- Ge(100)-(2×1), with one OH and one H on each dimer, and every OH on the same side of the row, reaction O-H* + MgCp2 → O-Mg(C5H5)* + CpH (first ligand exchange), 1.28 nm² cell: ωB97M-V//r2SCAN+rVV10 (remark: r2SCAN+rVV10 missed its lab check on barriers; a higher saddle may lie on the way) activation barrier (from the adsorbed state) 0.71 eV, transition-state energy (relative to the separated reactants) -0.44 eV, reverse barrier (from the adsorbed products) 0.55 eV, overall barrier (largest rise from any state to a later one, desorption included) 0.71 eV
- amorphous SiO2 with 4.1 F per nm², ligand transfer F* + SOCl2 → Cl* + SOFCl, which hands Cl to a top Si atom (originally bonded to 3 O and 1 F), 1.45 nm² cell: ωB97M-V//r2SCAN+rVV10 with a CCSD(T) cluster correction (remark: r2SCAN+rVV10 missed its lab check on barriers; one patch of a glass that a learned potential made; the surface is metastable, as it has a lower form) activation barrier (from the adsorbed state) 2.67 eV, transition-state energy (relative to the separated reactants) 2.18 eV, reverse barrier (from the adsorbed products) 2.07 eV, overall barrier (largest rise from any state to a later one, desorption included) 2.67 eV